First-principles data

reaction SiCH3* → CH3* + Si* on Si-terminated PtSi(011) (axes b < a < c); rev-vdW-DF2; C-Si distance in the transition state (breaking bond) 2.05 Å; magnitude of the transition state's imaginary frequency (rigid slab) 181 cm-1; net Bader charge on the adsorbate in the transition state 0.26 e; zero-point correction to the forward barrier -0.06 eV